Computed values

| compound | space group | theory | E_f [eV/atom] |
|---|---|---|---|
| CaSe₃ | Pc | r²SCAN | -1.05 |